First-principles data

With HSE06-D3(BJ)//r²SCAN+rVV10, we obtain for the reaction O-H* + Ru(EtCp)2 → O-Ru(EtCp)* + EtCpH (Ru(EtCp)2 = bis(ethylcyclopentadienyl)ruthenium) at a full inhibitor layer of bis(dimethylamino)dimethylsilane (bound by SiMe2(NMe2)2 + H* → SiC4H12N* + C2H7N; 0.7 per nm²) on methylated a-SiO₂ slab modeling SiOCH, bearing 2.8 Si-CH₃ groups and 1.4 OH groups per nm² (in-plane cell area 1.45 nm²) (remark: not checked against measurements; an unconfirmed saddle; one patch of a glass that a learned potential made; the slab may have a lower form) an energy of the transition state with respect to the separated reactants of 1.80 eV, a transition-state energy relative to the adsorbed state of 2.67 eV and a shift of the transition-state energy by the inhibitor, inhibited less uninhibited surface, each at its best site of 0.56 eV.